First-principles data

crystal & symmetry & case & method & remark & result \\
\hline
bare TiN(100) versus amorphous SiO2 with 4.1 OH per nm² & - & initial uptake of RuO4 after the inhibitor trimethoxy(propyl)silane (100 Pa; a full layer wherever it stays), precursor at 10 Pa & transition-state theory on r²SCAN+rVV10 (no better than guessing on published processes) & this method missed its lab check on sticking probabilities; first steps on ideal surfaces, not a film's selectivity; one patch of a glass that a learned potential made; the limits are for a further step that takes 1 s or no time; the slab has a lower form; this approach missed its lab check on selectivity; uptake on TiN(100) may be too high & lower limit of log10 of the uptake rate on TiN(100) over that on SiO2 (150 °C) 11.3; lower limit of log10 of the uptake rate on TiN(100) over that on SiO2 (250 °C) 10.0; lower limit of log10 of the uptake rate on TiN(100) over that on SiO2 (350 °C) 9.1; upper limit of log10 of the uptake rate on TiN(100) over that on SiO2 (150 °C) 23.4; upper limit of log10 of the uptake rate on TiN(100) over that on SiO2 (250 °C) 22.0; upper limit of log10 of the uptake rate on TiN(100) over that on SiO2 (350 °C) 21.1 \\
SiH$_{2}$(SiH$_{3}$)-H(aq) & - & reactant state, dash marks the bond to be attacked & B3LYP-D4/C-PCM & - & Si-H distance (bond to the leaving group) 1.487 Å \\
clean (0001) surface of ruthenium & - & reaction [C4H9S]* + HfI4 → I* + [C4H9S]HfI3 at a full inhibitor layer of butanethiol (bound by BuSH → C4H9S* + ½ H2; 5.7 per nm²), 10 Pa gas pressure, 1.57 nm² cell & transition-state theory on r²SCAN+rVV10 & not checked against measurements; a higher saddle may lie on the way; an inhibitor lifts off the surface, over an unknown barrier; from a constrained structure, not a true saddle; includes a rearrangement of the surface; the top may be a constrained point on the way into the layer; with estimated vibrations & Arrhenius activation energy of the reaction from the adsorbed state (250 °C) 2.39 eV; log10 of the prefactor of the reaction from the adsorbed state in s⁻¹ (250 °C) 12.4; log10 of the rate constant of the reaction from the adsorbed state in s⁻¹ (250 °C) -10.7; log10 of the reverse rate constant in s⁻¹ (250 °C) -10.7; log10 of the reaction probability per collision (250 °C) -25.1 \\
amorphous phase of In-Ga-Zn-O with 1:3:2 cation stoichiometry & - & O atom (bonded to 2 Ga and 2 Zn; 3.79 Å from the defect) at an O vacancy holding one H (charge -1; as H on metal; the missing O was bonded to 3 Ga; nearest metals Ga at 1.4 Å, In at 2.1 Å, Zn at 2.4 Å, Ga at 3.3 Å and Ga at 3.4 Å) & HSE06 on r²SCAN geometries & such values missed their lab check; a learned potential made the glass; metals trap two of the electrons, and in HSE06 such forms are almost never as stable as charge +1 & quadrupole coupling C_Q of ¹⁷O -2.48 MHz \\
InGaZnO$_{4}$ & P2/m & substitutional Si on the Ga site complexed with a vacant O site, ordered cation arrangement, at the O site with 2 Ga and 2 Zn nearest neighbours, mean distance 1.99 Å, net magnetization 1 μB in charge state +2 and 0 μB in charge state +1, metastable structure in charge state +2 & DD-r²SCAN & one charge is never the lowest (negative U); the pair isn't bound at some charges; such values missed their lab check & relaxation energy (charge +2, from the geometry of charge +1) 1.38 eV; Huang Rhys factor (charge +2, from the geometry of charge +1) 66; effective phonon energy (charge +2, along the +2/+1 configuration coordinate) 18 meV; relaxation energy (charge +1, from the geometry of charge +2) 1.25 eV; Huang Rhys factor (charge +1, from the geometry of charge +2) 51; effective phonon energy (charge +1, along the +2/+1 configuration coordinate) 21 meV \\
gas-phase dissociative electron attachment e⁻ + MoCl4(OiPr) → MoCl3(OiPr) + Cl⁻ & - & - & PBE0-D3(BJ)//ωB97X-D3(BJ) & not checked against measurements & thermochemical threshold energy at 0 K -1.11 eV \\
InGaZnO$_{4}$:F (R3m, 2.78% substitution on the O site, [F] = 1.4×10²¹ cm⁻³) & - & crystal with Ga and Zn in separate layers, periodic array of neutral dopants, site beside 1 Ga and 3 Zn, at the undoped r2SCAN lattice, site symmetry m, no spin-orbit coupling & r²SCAN & not checked against measurements; another form is close in energy, and other methods may prefer it & dopant scattering potential for electrons (rms matrix element times cell volume, between states 0.73 Å⁻¹ apart and 1.51 eV from the band edge) 12 eV Å³ \\
free-standing HfO$_{2}$ slab (parent phase: monoclinic P21/c, orientation: (110), cation layers: 8) & - & 38 Å² surface cell, 1 H$_{2}$O added to each of the top and bottom faces & one-shot HSE06 on r²SCAN+rVV10 orbitals and geometries & not checked against measurements; sensitive to the arrangement of H; the k-mesh can miss a band edge & ionisation energy (mean of both faces) 7.59 eV; electron affinity (mean of both faces) 1.76 eV; calculated band gap (counting any surface states) 5.83 eV \\
otherwise H-terminated Si(110) & - & reaction SnH4(g) → SnH3* + H* (dissociative adsorption) at two bonded surface atoms (bare Si and bare Si), surface supercell of 1.25 nm² & HSE06-D3(BJ)//r²SCAN+rVV10 with a ωB97M-V cluster correction & r2SCAN+rVV10 missed its lab check on barriers & activation barrier (from the adsorbed state) 0.15 eV; transition-state energy (relative to the separated reactants) -0.49 eV; reverse barrier 2.25 eV \\
gaseous TaCl5(NMe3) & - & name: pentachloro(trimethylamine)tantalum & ωB97M-V//ωB97X-D3(BJ) & - & Cl 3p share of the orbital emptied by vertical ionization 100 %; root-mean-square radius of the orbital emptied by vertical ionization 2.3 Å \\
HBr attack on an Al(OH)$_{2}$(H$_{2}$O)-OAl(OH)$_{2}$(H$_{2}$O) cluster representing Al$_{2}$O$_{3}$ with Al–O bond rupture in aqueous medium & - & 3 more waters included explicitly, 1 mol dm⁻³ etchant with its components already associated, proceeds directly with no adduct & LC-ωPBE-D3(BJ)/SMD//B3LYP-D4 & this method missed its lab check; the metal has fewer neighbors than in many solids, so may react far more easily than its film; the metal may hold too few waters; ωB97M-V's barriers on metals are below measured ones; forms with a further bridge, which can be much lower, were left out & Gibbs energy barrier at 25 °C (largest rise from the reactants or any minimum reached first) 48.0 kJ/mol; log10 of the Eyring rate per bond in s⁻¹ (25 °C, 1 mol/L of preassociated etchant) 4.4 \\
gas-phase reaction AlCl3(CO) → AlCl3 + CO & - & - & a collision-limit estimate on r²SCAN-D4//PBE0-D3(BJ) & not checked against measurements & log10 of an upper bound on the high-pressure rate constant in s⁻¹ (200 °C) 10.8; log10 of an upper bound on the high-pressure rate constant in s⁻¹ (300 °C) 11.9; log10 of an upper bound on the high-pressure rate constant in s⁻¹ (400 °C) 12.7 \\
ZrSi2 & Cmcm & interstitial Zr, in an open site, not as a dumbbell, lowest such form found & r²SCAN + dilute-defect thermodynamics & not checked against measurements & effective (Arrhenius) formation energy at 300 °C (stoichiometric crystal) 6.26 eV; effective (Arrhenius) formation energy at 300 °C (0.2 at.% excess Si) 7.37 eV; effective (Arrhenius) formation energy at 300 °C (0.2 at.% excess Zr) 4.07 eV \\
reaction Co(iPr-amd)* → Co* + iPr-amd* on Co/Si-terminated CoSi2(110) & - & iPr-amd: N,N'-diisopropylacetamidinate & rev-vdW-DF2 & this method puts whole depositions too far uphill & reaction energy (each species adsorbed separately) -0.39 eV \\
amorphous SiO$_{2}$ surface with Si-CH$_{3}$ species at an areal density of 4.1 nm⁻² & - & surface C atom (bonded to 3 H, and to C of the adsorbate; 1.8 Å below the adsorbate-free surface's top heavy atom) beside reacted benzaldehyde (turned into C8H9O (with CH3 from the slab, on Si)), areal coverage of 0.69 per square nanometer & r²SCAN on r²SCAN+rVV10 geometries & one small patch, and a learned potential made the glass; other products may be lower & Bader charge of C (ground state) 0.03 e; Bader charge of C (with the core hole, counting its charge) -1.09 e \\
clean TiN(100) & - & reaction Ru(tmm)(CO)3 → Ru(tmm)(CO)2* + CO* (Ru(tmm)(CO)3 = tricarbonyl(trimethylenemethane)ruthenium) at a full inhibitor layer of 1-hexyne (bound by BuCCH → C6H9* + ½ H2; 5.6 per nm²), supercell area of 1.78 nm² & rev-vdW-DF2//r²SCAN+rVV10 & not checked against measurements; a higher saddle may lie on the way; a spectator ligand has slipped on or left its metal; an unconfirmed saddle; its electronic state is in doubt; the inhibitors move aside, over an unknown barrier & activation barrier (from the adsorbed state) 2.91 eV \\
dissociation of adsorbed CH$_{3}$O into adsorbed CH$_{3}$ and O on Pt(111) & - & - & optB88-vdW//rev-vdW-DF2 & the same calculation in rev-vdW-DF2 missed its lab check & activation barrier from the adsorbed reactant 1.40 eV \\
dissociation of adsorbed ScI into adsorbed Sc and adsorbed I on Al/Sc-terminated Al$_{3}$Sc(111) & - & - & rev-vdW-DF2 & this method missed its lab check; no saddle was found on the path & energy of the proposed path's top above the adsorbed reactant 0.87 eV \\
electron-induced loss of a singly charged hydrogen cation from gas-phase HfH$_{2}$Cl leaving neutral HfHCl and 2 free electrons & - & - & B2GP-PLYP-D3(BJ)//ωB97X-D3(BJ) & not checked against measurements & thermochemical threshold energy at 0 K 16.70 eV \\
nitrogen-doped HfO$_{2}$, monoclinic P21/c polymorph, 3.12% anion-site substitution, 1.56% of O sites vacant as compensation & - & epitaxially matched to polar-phase (111) at +2% in-plane biaxial strain, oriented to minimize its own energy, Hf$_{32}$O$_{61}$N$_{2}$ cell & r²SCAN+rVV10 & - & effective coordination number of Hf 6.6; mean bond length of Hf 2.122 Å; effective coordination number of N 3.8; mean bond length of N 2.109 Å; effective coordination number of O 3.4; mean bond length of O 2.120 Å \\
the Mo vacancy on bcc Mo(211) & - & in a larger cell of 165 sites, ideal cut & RPBE & not checked against measurements & formation energy (against the bulk) 0.73 eV \\
a single Ru adatom at a close-packed step of fcc Co(100) & - & - & transition-state theory on r²SCAN+rVV10 with RPBE's prefactor & this method missed its lab check on barriers; the adatom is metastable, as it's lower once it enters or rearranges the surface; the prefactor is assumed, and may be tenfold off & rate per path of descending the step by exchange (25 °C) 18 s⁻¹; rate per path of descending the step by exchange (100 °C) 3100 s⁻¹; rate per path of descending the step by exchange (250 °C) 1.1e+06 s⁻¹; rate per path of descending the step by exchange (400 °C) 2.9e+07 s⁻¹ \\
the reaction TiI4* + SiCl3* → TiI3* + SiCl3I* on Si-terminated C49-TiSi2(021) (axes a < c < b) & - & - & RPBE//rev-vdW-DF2 & the surface itself rearranges; close to its periodic image, so may depend on the cell's size; further bonds break past the saddle & activation barrier from the separately adsorbed reactants 1.02 eV \\
surface reaction SiH$_{3}$OC(CF$_{3}$)(CHC(CF$_{3}$)(O))(ads) → hfac(ads) + SiH$_{3}$(ads) on Rh(211) & - & hfac: hexafluoroacetylacetonate & optB88-vdW//rev-vdW-DF2 & not checked against measurements; a bond is so stretched that an adsorbate may be little more than its pieces & reaction energy (each species adsorbed separately) -1.31 eV \\
gas-phase ion-pair formation e⁻ + InH2(iPr) → InH2⁻ + iPr⁺ + e⁻ & - & - & r²SCAN-D4//ωB97X-D3(BJ) & not checked against measurements & thermochemical threshold energy at 0 K 8.10 eV \\
the reactant complex of the gas-phase protolysis MoO2I2 + N2H4 → MoO2(NH2NH)I + HI & - & singlet & PBE0-D3(BJ)//ωB97X-D3(BJ) & not checked against measurements & enthalpy at 298 K relative to the separated reactants -71.5 kJ/mol \\
gas-phase dissociative ionization e⁻ + HtBu-amd → tBu-amd + H⁺ + 2 e⁻ & - & parent molecule: N,N'-di-tert-butylacetamidine & B2GP-PLYP-D3(BJ)//ωB97X-D3(BJ) & this method's mean absolute error is over its lab check's limit & thermochemical threshold energy at 0 K 17.79 eV \\
NiAl (CsCl prototype), Σ5 (310)[001] symmetric tilt GB, Ta on Ni site & - & one impurity atom per 0.78 nm² & PBEsol & not checked against measurements & Rice-Wang change in the work of separation per solute atom (negative if embrittling) (solute at its most stable site on either fracture surface) 0.60 eV \\
gaseous SnCl3(NHMe) & - & name: trichloro(methylamido)tin & PBE0-D3(BJ)//ωB97X-D3(BJ) & not checked against measurements & vertical ionization energy 9.56 eV; vertical electron affinity 0.67 eV; adiabatic electron affinity 2.05 eV; anion vertical detachment energy 3.44 eV \\
CH$_{3}$N(CH)NH$_{2}$ on the (111) surface of nickel & - & - & rev-vdW-DF2 & - & net Bader charge on the adsorbate -0.05 e; work function change on adsorption (one adsorbate per 0.85 nm²) -1.75 eV; highest harmonic wavenumber of the adsorbate 3319 cm-1 \\
amorphous In-Ga-Zn oxide (In:Ga:Zn = 5:1:3) & - & In atom (neighbours O at 2.10, 2.10, 2.13, 2.22 and 2.23 Å; H at 2.02 Å; nearest metal Zn at 3.26 Å; 2.02 Å from the defect) at interstitial H (charge -1; as H on metal; nearest metals In at 2.0 Å, In at 2.0 Å, Zn at 2.4 Å, Zn at 2.8 Å and In at 3.6 Å) & r²SCAN & such values missed their lab check, which had only other elements; a learned potential made the glass; usually not the lowest form at this charge & quadrupole coupling C_Q of ¹¹⁵In 115 MHz; field-gradient asymmetry η 0.77 \\
isolated H⁰–W⁰ atom pair & - & lowest-energy electronic solution found, vs. two non-interacting atoms & scalar-relativistic CCSD(T) & not checked against measurements; lacks spin-orbit coupling, which matters here & interaction energy (0.5 Å apart) 129.3 eV; interaction energy (0.6 Å apart) 72.27 eV; interaction energy (0.7 Å apart) 41.76 eV; interaction energy (0.8 Å apart) 24.49 eV; interaction energy (0.9 Å apart) 14.18 eV; interaction energy (1 Å apart) 7.769 eV \\